We ran DFT (r2SCAN) on Gd2MoO6 [Ccce] and found that its magnetic moment per atom is 0.00 μB per atom.